Simulation summary

We ran r²SCAN+rVV10//rev-vdW-DF2 on Rh(CH₂CHCH₂)₃ on Rh(211) (remark: the same calculation in rev-vdW-DF2 missed its lab check; some starts fell apart, so it may be short-lived; the slab's lower magnetic state isn't used) and found that its surface binding energy of the adsorbate, E_b (negative if bound) is -4.99 eV and its formation energy referenced to solid Rh and gas-phase CH₄ and H₂ is 6.50 eV.

We ran r²SCAN+rVV10 on Hf(NMe2)4 adsorbed on bare GaN(10-10) (molecular adsorbate, areal density 0.55 nm⁻²) (remark: not checked against measurements) and found that its adsorption energy, negative when adsorption is favourable is -4.76 eV.

When HCOOH adsorbed on amorphous SiO2 with 4.1 F per nm² (coverage 0.69 per nm², intact) is calculated with ωB97M-V//r²SCAN+rVV10 (remark: not checked against measurements; one small patch, and a learned potential made the glass; the surface is metastable, as it has a lower form), the adsorption energy, negative when adsorption is favourable is -0.52 eV.

When CF3COOH adsorbed on fluorinated monoclinic HfO2(-111), with 18.3 F per nm² (coverage 0.76 per nm², intact) is calculated with RPBE-D3//r²SCAN+rVV10 (remark: not checked against measurements; the surface is metastable, as it has a lower form; a bond of the surface opens), the adsorption energy, negative when adsorption is favourable is -0.65 eV.

We ran rev-vdW-DF2 on Mo(110) with adsorbed HBr and no other surface species or termination layer (molecular adsorbate, areal density 0.89 nm⁻²) (remark: the same calculation in r2SCAN+rVV10 missed its lab check; at best metastable, as a reacted form is lower in r2SCAN+rVV10) and found that its adsorption energy, negative when adsorption is favourable is -0.52 eV.

We ran r²SCAN+rVV10 on HfCl4 adsorbed on Si0.5Ge0.5(100), with OH on each dimer's Si and H on its Ge, on alternate sides of the row (coverage 0.82 per nm², intact) (remark: not checked against measurements; one random arrangement of the alloy) and found that its adsorption energy, negative when adsorption is favourable is -1.21 eV.

We ran HSE06-D3//r²SCAN+rVV10 on O₃ adsorbed on germanium (100)-(2×1) terminated with one Cl per dimer atom (molecular adsorbate, areal density 0.78 nm⁻²) (remark: not checked against measurements; distant slab atoms move, so it may depend on the cell's size; at best metastable, as a reacted form is lower in r2SCAN+rVV10; a bond of the surface opens) and found that its adsorption energy, negative when adsorption is favourable is -1.25 eV.

When MgCp2 adsorbed on Si(111), with one H on each top Si atom (molecular adsorbate, areal density 0.87 nm⁻²) is calculated with RPBE-D3//r²SCAN+rVV10 (remark: not checked against measurements), the adsorption energy, negative when adsorption is favourable is -0.38 eV.

When SiHCl₃-adsorbed hydroxylated anatase TiO₂ (001) surface, 4.7 terminal OH groups/nm² (molecular adsorbate, areal density 0.78 nm⁻²) is calculated with r²SCAN+rVV10 (remark: not checked against measurements; distant slab atoms move, so it may depend on the cell's size; the real surface's reconstruction is left out), the adsorption energy, negative when adsorption is favourable is -0.86 eV.

We ran RPA+rSE@PBEsol//r²SCAN+rVV10 on TiCl4 adsorbed on a free monolayer of WS2 (coverage 0.72 per nm², intact) (remark: not checked against measurements) and found that its adsorption energy, negative when adsorption is favourable is -0.45 eV.

We ran r²SCAN+rVV10//rev-vdW-DF2 on SiClI₃/C54-TiSi₂(111) (Si-terminated) (remark: the same calculation in rev-vdW-DF2 missed its lab check) and found that its surface binding energy of the adsorbate, E_b (negative if bound) is -0.68 eV and its E_form using HCl, SiH₄, HI and H₂ gases as references is -3.54 eV.

When MoF₆ on fluorinated alpha-Al₂O₃(0001) with 15.3 bridge-bonded F per nm² (molecular adsorbate, areal density 0.73 nm⁻²) is calculated with rev-vdW-DF2//r²SCAN+rVV10 (remark: not checked against measurements), the adsorption energy, negative when adsorption is favourable is -0.18 eV.